Simulation summary

compound & system & functional & remark & ¹⁷O quadrupolar coupling constant C_Q [MHz] \\
\hline
amorphous InGaZnO₄ & O atom (bonded to 1 In, 1 Ga and 1 Zn; 3.91 Å from the defect) at an O vacancy holding one H (charge -1; as H on metal; the missing O was bonded to 2 In and 1 Ga; nearest metals In at 1.9 Å, In at 2.5 Å, Ga at 3.1 Å, Ga at 3.7 Å and Ga at 3.8 Å) & LAK on r2SCAN geometries & such values missed their lab check; a learned potential made the glass; it may ionize in a larger cell; metals trap two of the electrons, and in HSE06 such forms are almost never as stable as charge +1 & 4.04 \\
amorphous In-Ga-Zn oxide (In:Ga:Zn = 1:3:2) & O atom (bonded to 3 Ga; to 1 In and 2 Ga without the defect; 3.34 Å from the defect) at an O vacancy (charge 0; the missing O was bonded to 3 In and 1 Ga; nearest metals Ga at 1.7 Å, In at 2.2 Å, In at 2.5 Å, In at 2.6 Å and Zn at 3.1 Å) & HSE06 on r2SCAN geometries & such values missed their lab check; a learned potential made the glass & -3.35 \\